Simulation summary

Task: estimate the r2SCAN+rVV10 result for C₂₄H₁₂B₂N₄S₄ in P1̄.
Answer: mean Bader charge (C) 0.15 e, mean Bader charge (H) 0.09 e, mean Bader charge (B) 1.15 e, mean Bader charge (N) -1.23 e and mean Bader charge (S) -0.50 e

Task: estimate the r2SCAN+rVV10 result for K3Pm2TbTe6 in C2/m.
Answer: volume 36.0 Å³ per atom

Task: estimate the GW (G₀W₀@r2SCAN) result for Li₄Sr₃Ge₂N₆ in C2/m.
Answer: theoretical least direct gap 4.02 eV, quasiparticle weight at valence top 0.76, quasiparticle weight at conduction bottom 0.81, theoretical band gap with spin-orbit coupling 3.77 eV and theoretical least direct gap with spin-orbit coupling 4.02 eV

Q: What does r2SCAN give for Ti₅Co₃ in P4/mmm?
A: The states at the Fermi level is 0.65 per eV per atom.

Task: estimate the r2SCAN result for Ti5C4N in R-3m.
Answer: interband ε2 (3 eV) 15 and interband ε2 (5 eV) 11

Q: What does r2SCAN give for ScFe₄B₄ in P2₁/m?
A: The plasma frequency is 2.25 eV, the rms Fermi velocity is 1.91 ×10⁵ m/s, the resistivity times mean free path is 20.8 ×10⁻¹⁶ Ω m², the lowest plasma frequency is 1.85 eV, the highest plasma frequency is 2.55 eV and the resistivity times mean free path along best axis is 16.3 ×10⁻¹⁶ Ω m².

Task: estimate the r2SCAN+rVV10 result for C12H14Cu3I3N4S in P-1.
Answer: elastic constant (C11) 19.5 GPa, elastic constant (C12) 11.7 GPa, elastic constant (C13) 10.8 GPa, elastic constant (C22) 26.0 GPa, elastic constant (C23) 16.9 GPa and elastic constant (C33) 23.1 GPa

Q: What does r2SCAN give for HfGa₂Al₆ in C2/m?
A: The nearest neighbours (Ga–Al) is 2.71 Å, the nearest neighbours (Al–Al) is 2.72 Å and the nearest neighbours (Hf–Ga) is 2.84 Å.

Q: What does r2SCAN+rVV10 shifted to the HSE06 gap give for Eu(NO3)(OH)2 in P21?
A: The refractive index at long wavelengths is 1.76, the electronic permittivity is 3.11, the refractive index at 589 nm is 1.80, the birefringence at long wavelengths is 0.117, the birefringence at 589 nm is 0.120 and the Abbe number is 27.

Task: estimate the r2SCAN+rVV10 result for Na₂Se₂ (sodium diselenide) in P6₃/mmc.
Answer: mean electron effective mass 0.37 electron masses

Q: What does r2SCAN give for Ba₂ZnSi₂ in C2/m?
A: The plasma frequency is 1.69 eV, the rms Fermi velocity is 2.36 ×10⁵ m/s, the resistivity times mean free path is 46.4 ×10⁻¹⁶ Ω m², the lowest plasma frequency is 1.21 eV, the highest plasma frequency is 2.08 eV and the resistivity times mean free path along best axis is 34.6 ×10⁻¹⁶ Ω m².

Task: estimate the r2SCAN result for CaMg2Ag4Al in R-3m (remark: metallic, and in good metals electrons carry most of the heat).
Answer: bulk over shear modulus 2.26, longitudinal sound speed 3.78 km/s, transverse sound speed 2.00 km/s, mean sound speed 2.23 km/s, Debye temperature 245 K and minimum lattice thermal conductivity 0.59 W/(m K)

Q: What does r2SCAN shifted to the HSE06 gap + SOC give for Pb₃(AsO₄)Br₃ in R3m?
A: The refractive index at 589 nm (across c) is 2.18 and the refractive index at 589 nm (along c) is 2.04.

Q: What does r2SCAN+U give for SrAcVO₄ in I4mm?
A: The formation energy is -3.20 eV per atom.

Task: estimate the r2SCAN+rVV10 result for Ba₂LaInS₅ in Cmc2₁.
Answer: hole mass (along b) 0.61 m_e, hole mass (along a) 4.6 m_e and hole mass (along c) 6.6 m_e

Task: estimate the r2SCAN+U result for Na2CdFeCl6 in P1.
Answer: electron mass (at 18° from [10−1]) 1.4 m_e, electron mass (at 19° from b) 1.7 m_e and electron mass (at 5° from [1−11]) 44 m_e

Task: estimate the r2SCAN result for Ba12Sr6Ca in R-3.
Answer: mean Bader basin volume (Ba) 61.9 Å³, mean Bader basin volume (Sr) 67.8 Å³ and mean Bader basin volume (Ca) 71.7 Å³

Q: What does r2SCAN give for ordered CuTe₀.₅Se₀.₅S in Cmc2₁?
A: The field gradient Vzz (Cu) is 4.53 ×10²¹ V/m², the field gradient's asymmetry (Cu) is 0.25, the quadrupole coupling size (Cu) is 24.1 MHz, the highest NQR line (Cu) is 12.2 MHz, the field gradient Vzz (Te) is -37.6 ×10²¹ V/m² and the field gradient's asymmetry (Te) is 0.40.

Q: What does r2SCAN+rVV10 give for ordered Ba₀.₂₅Sr₀.₂₅Ca₀.₅S in Imma?
A: The mean electron effective mass is 0.48 electron masses.

Q: What does r2SCAN shifted to the HSE06 gap give for Li₂CaNiH₈ in P3̄m1?
A: The theoretical onset above band gap is 2.18 eV, the onset of direct absorption at 10 per μm is 3.74 eV, the direct absorption at 589 nm is 0.00 per μm and the efficiency of an ideal solar cell 0.5 μm thick by direct absorption is 0.8 %.

Task: estimate the r2SCAN+rVV10 result for C₁₄H₁₀CuN₂O₁₁Sr in P1̄.
Answer: quadrupole coupling size (Cu) 60.4 MHz and highest NQR line (Cu) 30.6 MHz

Q: What does GW (G₀W₀@r2SCAN) give for CaBi₂O₄ in C2/m?
A: The theoretical band gap is 3.23 eV.

Task: estimate the r2SCAN result for RuNb₃(PO₄)₆ in R3.
Answer: magnetisation 0.024 T

Task: estimate the r2SCAN result for ZrTi₂O₆ in P1.
Answer: bulk modulus 176 GPa

Q: What does r2SCAN give for InGeO₃ in P3̄1m?
A: The mean Bader charge (In) is 2.00 e, the mean Bader charge (Ge) is 1.87 e and the mean Bader charge (O) is -1.29 e.

Task: estimate the r2SCAN result for Rh₃PtSn₂ in Pmc2₁.
Answer: permittivity at 633 nm (ε1) -2.9 and permittivity at 633 nm (ε2) 21

Q: What does HSE06 give for GaBi in Fm-3m?
A: The theoretical band gap is 0.00 eV.

Task: estimate the r2SCAN result for CuMnPa₂O₈ in P1.
Answer: volume 11.7 Å³ per atom

Task: estimate the r2SCAN+rVV10 result for K3TlPu2S6 in C2/m.
Answer: mean electron effective mass 13.00 electron masses

Task: estimate the r2SCAN+rVV10 result for GeAsS in Pnna.
Answer: electrons per atom (filled shells, Ge 4s) 1.3, band centre from the valence band top (filled shells, Ge 4s) -9.03 eV, electrons per atom (filled shells, Ge 4p) 2.3, electrons per atom (filled shells, As 4s) 1.7, band centre from the valence band top (filled shells, As 4s) -9.75 eV and electrons per atom (filled shells, As 4p) 3.3

Task: estimate the r2SCAN result for Sr8Ni in Fm-3m (remark: metallic, and in good metals electrons carry most of the heat).
Answer: bulk over shear modulus 1.84, longitudinal sound speed 2.83 km/s, transverse sound speed 1.59 km/s, mean sound speed 1.77 km/s, Debye temperature 143 K and minimum lattice thermal conductivity 0.25 W/(m K)

Q: What does r2SCAN give for Na2TlRhO4 in P2/m?
A: The electron mass (at 8° from a) is 0.53 m_e, the electron mass (along b) is 0.62 m_e and the electron mass (at 8° from the normal to the ab plane) is 0.73 m_e.